compound  system  method  remark  result
erbium-doped Hf0.5Zr0.5O2 in the polar Pca2_1 phase, Er on 12.5% of cation sites with compensating V_O on 3.12% of O sites  fully relaxed, single Hf14Zr14Er4O62 SQS  HSE06  not checked against measurements; 4f levels left out  theoretical energy band gap (counting any defect levels) 5.4 eV
a-SiO2 functionalized with OH at 4.1 groups/nm²  C atom (in C5H13O2Si; bonded to 3 H and O; one of 2 alike) of the adsorbed product of the step O-H* + Si(nPr)(OMe)3 → O-Si(nPr)(OMe)2* + MeOH, surface concentration Γ = 0.69 nm⁻²  HSE06 ΔSCF on r2SCAN+rVV10 geometries  not checked against measurements; one small patch, and a learned potential made the glass; the surface is metastable, as it has a lower form; the product may have lower forms  core-level C 1s binding-energy shift (relative to C bonded to 3 H and O in gaseous Si(nPr)(OMe)3) 0.25 eV
a single Co adatom on one layer of pseudomorphic Ir on Ru(0001)  -  PBEsol  not checked against measurements; the added element's arrangement is assumed  minimum activation energy for surface diffusion by hopping 0.300 eV
Al2O3 with an amorphous structure  one Kr atom, guest in the most stable position of one cell, its centre 0.66 Å from the nearest atom of the empty glass, nearest guest–host pair Kr–O at 2.94 Å  rev-vdW-DF2 on r2SCAN+rVV10 geometries  not checked against measurements; a learned potential made the glass; bonds of the glass change  binding energy of the dissolved species in the host (free gas as zero, negative if bound) 2.40 eV